Calculated properties

Crystal & Space group & System & Theory & Remark & Result \\
\hline
4H-SiC & P63mc & vanadium (V, which isn't a vacancy) on Si's site next to interstitial F, 4H polytype, charge 0, on the Si site with 4 C at 1.89 to 1.90 Å, atom: V with 1 F at 1.90 Å and 4 C at 1.94 to 1.99 Å, part of the defect & HSE06 ΔSCF on r²SCAN geometries & such values missed their lab check, which had only other elements & V 2p CLS vs. substitutional vanadium (V) on the Si site in charge state +1 -0.29 eV \\
amorphous In-Ga-Zn-O (In:Ga:Zn = 3:2:1) & - & In atom (bonded to 5 O; 2.67 Å from the defect) at an O vacancy (charge +2; the missing O was bonded to 4 In; nearest metals In at 2.4 Å, In at 2.4 Å, In at 2.6 Å, In at 2.7 Å and Ga at 3.3 Å) & HSE06 on r²SCAN geometries & such values missed their lab check, which had only other elements; a learned potential made the glass; includes a lasting rearrangement of the glass & ¹¹⁵In quadrupolar coupling constant C_Q 191 MHz \\
gaseous Y(NEtMe)2(OH)⁺ & - & doublet, rearranged, cation of: bis(ethylmethylamido)(hydroxo)yttrium & ωB97X-D3(BJ) & - & Y-N distance (min.) 2.091 Å; Y–O interatomic distance 1.988 Å \\
HNMe2 adsorbed on hydroxylated monoclinic ZrO2(-111), with 2.3 terminal OH, 2.3 bridging OH and 2.3 H2O per nm² & - & coverage 0.75 per nm², intact & rev-vdW-DF2//r²SCAN+rVV10 & not checked against measurements & adsorption energy E$_{ads}$ (negative = exothermic) -1.10 eV \\
an O vacancy with added F near the interface of amorphous HfO2 on amorphous SiO2 & - & 5.5 Å into the amorphous SiO2 from interface 1 & HISS & one site in one model; not checked against measurements & E$_{b}$(F) at constant q = +1 (vs. free F atom, E$_{b}$ > 0 means bound) 6.52 eV; E$_{b}$(F) at constant q = 0 (vs. free F atom, E$_{b}$ > 0 means bound) 2.64 eV; binding energy E$_{b}$ referenced to an isolated F atom, positive for a bound state, for the Fermi level at the valence band maximum of amorphous HfO$_{2}$ 3.97 eV; energy required to remove the F atom to a free atom, with the Fermi level at midgap of amorphous HfO$_{2}$ 4.65 eV; binding energy with respect to atomic F (positive = exothermic binding) at E$_{F}$ = E$_{C}$ of amorphous HfO$_{2}$ 4.63 eV \\
ion-pair production in the gas phase (e + HfCl$_{4}$(CO) → CO⁺ + HfCl$_{4}$⁻ + e) & - & - & CCSD(T)//ωB97X-D3(BJ) & not checked against measurements & 0 K thermochemical threshold energy 13.08 eV \\
gallium arsenide (GaAs) & - & Cu incorporated on the Ga sublattice (Cu$_{\mathrm{Ga}}$), net spin 2 μB at charge 0 and 1 μB at charge -1 & HSE & such barriers missed their lab check, and real ones can be far lower & Marcus barrier for hole capture in charge state -1 0.05 eV \\
h-boron nitride & P6$_{3}$/mmc, no. 194 & O incorporated on the N sublattice (O$_{\mathrm{N}}$), net spin 0 μB at charge +1 and 1 μB at charge 0 & HISS & from an extrapolated curve; such values missed their lab check & Franck–Condon shift d$_{FC}$ in charge state 0, from the geometry of charge state +1 1.28 eV; Huang–Rhys factor on the q = 0 potential energy surface, starting from the q = +1 structure 23 \\
gaseous ReOF5 & - & name: pentafluorooxorhenium & binary-encounter-Bethe (BEB) theory on G0W0 levels//ωB97X-D3(BJ) & not checked against measurements & electron-impact ionization rate constant (Maxwellian EEDF, T$_{e}$ = 2 eV) 2.4e-17 m³/s; electron-impact ionization rate constant (Maxwellian EEDF, T$_{e}$ = 3 eV) 4.4e-16 m³/s; electron-impact ionization rate constant (Maxwellian EEDF, T$_{e}$ = 5 eV) 5.4e-15 m³/s; electron-impact ionization rate constant (Maxwellian EEDF, T$_{e}$ = 10 eV) 4.5e-14 m³/s \\
Al(N(CH3)2)(iPr-amd) adsorbed on Al-terminated Ni2Al3(10-11) & - & iPr-amd: N,N'-diisopropylacetamidinate & RPBE//rev-vdW-DF2 & the same calculation in rev-vdW-DF2 missed its lab check & formation energy taking Al(s), CH$_{4}$(g), NH$_{3}$(g) and H$_{2}$(g) as the reference states 9.64 eV \\
HZO (HfZrO$_{4}$) & Pc, no. 7 & F incorporated on the O sublattice complexed with Y incorporated on the Hf sublattice (F$_{\mathrm{O}}$–Y$_{\mathrm{Hf}}$), polar orthorhombic phase, Hf and Zr in alternate (001) planes, charge +1, spin 1/2, on the O site with 2 Hf and 1 Zr at a mean 2.11 Å, about C1 symmetry, nucleus: O with 2 Zr at 2.05 to 2.35 Å, 1 Hf at 2.14 Å and 1 O at 2.35 Å, 2.35 Å from the atom with the most spin & DD-PBE0 on HSE06 geometries & a lower, rearranged state exists & isotropic ¹⁷O hyperfine constant A$_{iso}$ -36.5 MHz; A$_{dip}$(¹⁷O) (A∥ = A$_{iso}$ + 2A_dip) -52.2 MHz; ¹⁷O quadrupole coupling constant -5.26 MHz; Voronoi spin population of the atom 0.322 electrons \\
solid Ca(dme)(C5H5)2 & - & molecular crystal, space group Fdd2, 2 formula units per primitive cell & PBE0-D4//rev-vdW-DF2 & the same calculation in rev-vdW-DF2 missed its lab check on differences between like compounds & electronic sublimation energy (no vibrational corrections) 119.9 kJ/mol; sublimation enthalpy ΔH$_{sub}$ at 298 K 113.7 kJ/mol; D4 London dispersion contribution to the sublimation energy (no vibrations) 98.8 kJ/mol \\
aluminum nitride (AlN) & - & Mg incorporated on the Al sublattice complexed with Zn incorporated on the Al sublattice (Mg$_{\mathrm{Al}}$–Zn$_{\mathrm{Al}}$), charge 0, spin 1, about Cs symmetry, nucleus: Al with 4 N at 1.88 to 1.89 Å, 1.88 Å from the atom with the most spin, mean of 2 alike & PBEsol on HSE06 geometries & the isotropic part lacks core polarization & isotropic ²⁷Al HFCC -9.52 MHz; b(²⁷Al) = (A$_{∥}$ − A$_{iso}$)/2 0.73 MHz \\
anatase TiO2 with 1 Gd for Ti and 1 Ta for Ti in 16 formula units & - & lowest arrangement found, stress-free, space group P1, the ideal anatase cell's axes a ≤ b, single domain at 0 K and fixed strain & GGA-PBEsol & the same calculation in r2SCAN+rVV10 missed its lab check; seems to include a switch that may be irreversible; the cell is polar, so this may be a frozen ferroelectric's response & dielectric constant along b between fields of ±1 MV/cm 86.1; induced polarization ΔP$_{b}$ at 1 MV/cm (E ∥ b, polarity with the weaker response) 5.08 μC/cm2; energy storage density at 1 MV/cm along b, in the stiffer direction 2.51 J/cm³; P(1 MV/cm) − P(0) along the softer sense of b 9.99 μC/cm2; stored energy density U under an electric field of 1 MV/cm in the more polarizable sense along b 2.98 J/cm³ \\
carbon (C) & Fd$\bar{3}$m, no. 227 & As-vacancy complex (As$_{\mathrm{C}}$–V$_{\mathrm{C}}$), net spin 1 μB at charge 0 and 0 μB at charge -1 & HSE & such values missed their lab check & Franck–Condon shift d$_{FC}$ in charge state 0, from the geometry of charge state -1 0.08 eV; Huang–Rhys factor on the q = 0 potential energy surface, starting from the q = -1 structure 0.79; effective phonon frequency ħΩ for charge state 0 in the 0/-1 configuration coordinate diagram 104 meV; Franck–Condon shift d$_{FC}$ in charge state -1, from the geometry of charge state 0 0.09 eV; Huang–Rhys factor on the q = -1 potential energy surface, starting from the q = 0 structure 0.79; effective phonon frequency ħΩ for charge state -1 in the 0/-1 configuration coordinate diagram 108 meV \\
gallium phosphide (GaP) & - & P-site vacancy (V$_{\mathrm{P}}$), net spin 1 μB at charge 0 and 0 μB at charge -1 & r²SCAN & one charge is never the lowest (negative U); one vibration describes it poorly; such values missed their lab check & Huang–Rhys factor on the q = 0 potential energy surface, starting from the q = -1 structure 46; effective phonon frequency ħΩ for charge state 0 in the 0/-1 configuration coordinate diagram 9 meV; Huang–Rhys factor on the q = -1 potential energy surface, starting from the q = 0 structure 48; effective phonon frequency ħΩ for charge state -1 in the 0/-1 configuration coordinate diagram 15 meV; FWHM at 0 K of the luminescence from electron capture by a centre of charge 0 0.15 eV; free-to-bound emission linewidth at 0 K (hole capture in charge state -1) 0.13 eV \\